Simulation summary

[ωB97M-V//r2SCAN+rVV10] silanol-terminated SiO2(101) in the α-cristobalite structure, αOH = 4.9 OH/nm² (single silanols only), reaction O-WF5* + H2 → O-WHF4* + HF (co-reactant's ligand exchange; following O-H* + WF6 → O-WF5* + HF; the grafted W is bonded to one O of the surface), surface supercell of 1.63 nm² (remark: r2SCAN+rVV10 missed its lab check on barriers): activation barrier (from the adsorbed state) = 1.80 eV, transition-state energy (relative to the separated reactants) = 1.71 eV, reverse barrier (from the adsorbed products) = 0.93 eV, overall barrier (largest rise from any state to a later one, desorption included) = 1.80 eV
[r2SCAN on HSE06 geometries] HfO2 (Pca21), Ti on Hf's site next to Zr on Hf's site, charge -1, spin 1/2, about C1 symmetry, nucleus: O with 2 Hf at 2.01 to 2.10 Å and 1 Ti at 2.11 Å, 2.11 Å from the atom with the most spin (remark: the electron may be partly the host's own; in a test radical the isotropic part was over 25% off the all-electron value): isotropic ¹⁷O hyperfine coupling a = 1.14 MHz, axial ¹⁷O hyperfine coupling b (A∥ = a + 2b) = -1.24 MHz